DFT results

rev-vdW-DF2//r2SCAN+rVV10 gives H2 adsorbed on methyl-functionalized amorphous SiO2 representing SiOCH (Si-CH3 density 2.8 nm⁻², OH density 1.4 nm⁻²) after the surface reaction O-H* + MoF6 → O-MoF5* + HF (slab cell with a surface area of 1.45 nm²) (remark: not checked against measurements; one patch of a glass that a learned potential made; the slab may have a lower form) a molecular adsorption energy (negative if bound) of -0.11 eV.
optB88-vdW//r2SCAN+rVV10 predicts that WCl5 adsorbed on a full inhibitor layer of butanethiol (bound by BuSH → C4H9* + S* + ½ H2; 2.7 per nm²) on W (110), bare (slab cell with a surface area of 1.48 nm²) (remark: not checked against measurements; it binds more strongly between the inhibitors; the adsorbed precursor is ionized, so this holds only at about one per cell) has a molecular adsorption energy (negative if bound) of -1.53 eV.
rev-vdW-DF2//r2SCAN+rVV10 gives bis(ethylcyclopentadienyl)ruthenium adsorbed on a full inhibitor layer of (dimethylamino)trimethylsilane (bound by SiMe3(NMe2) → SiC5H14N* + ½ H2; 1.9 per nm²) on bare Ru(0001) (1.57 nm² cell) (remark: not checked against measurements) a molecular adsorption energy (negative if bound) of -0.56 eV.
HSE06-D3(BJ)//r2SCAN+rVV10 predicts that W(CO)6 adsorbed on a full inhibitor layer of (dimethylamino)trimethylsilane (bound by SiMe3(NMe2) + H* → SiC3H9* + C2H7N; 2.7 per nm²), less one molecule per cell, on amorphous Al2O3 with 7.2 OH per 100 Å² of surface (slab cell with a surface area of 1.11 nm²) (remark: not checked against measurements; one patch of a glass that a learned potential made; the slab has a lower form) has a molecular adsorption energy (negative if bound) of -0.77 eV.
ωB97M-V//r2SCAN+rVV10 predicts that Hf(NO3)4 adsorbed on amorphous Ta2O5 with 4.7 OH per 100 Å² of surface (slab cell with a surface area of 1.27 nm²) (remark: not checked against measurements; one patch of a glass that a learned potential made; the slab has a lower form) has a molecular adsorption energy (negative if bound) of -2.60 eV.
HSE06-D3(BJ)//r2SCAN+rVV10 gives (cyclopentadienyl)tris(dimethylamido)hafnium adsorbed on a full inhibitor layer of isopropanol (bound by iPrOH + OH* → C3H7O* + H2O; 5.0 per nm²), less one molecule per cell, on amorphous HfO2 with 6.7 OH per 100 Å² of surface (slab cell with a surface area of 1.19 nm²) (remark: not checked against measurements; one patch of a glass that a learned potential made) a molecular adsorption energy (negative if bound) of -0.75 eV.
rev-vdW-DF2//r2SCAN+rVV10 gives MoCl5 adsorbed on a full inhibitor layer of 1,3-dimethylimidazol-2-ylidene (bound by IMe → C5H7N2* + ½ H2; 2.6 per nm²), less one molecule per cell, on Mo (110), bare (slab cell with a surface area of 1.54 nm²) (remark: not checked against measurements) a molecular adsorption energy (negative if bound) of -5.27 eV.
optB88-vdW//r2SCAN+rVV10 gives (cyclopentadienyl)tris(dimethylamido)hafnium adsorbed on a full inhibitor layer of benzenethiol (bound by PhSH + NH2* → C6H5S* + NH3; 3.4 per nm²), less one molecule per cell, on amorphous Si3N4 with 4.3×10¹⁴ cm⁻² NH2 and 4.3×10¹⁴ cm⁻² NH (slab cell with a surface area of 1.16 nm²) (remark: not checked against measurements; one patch of a glass that a learned potential made; the slab has a lower form) a molecular adsorption energy (negative if bound) of -1.14 eV.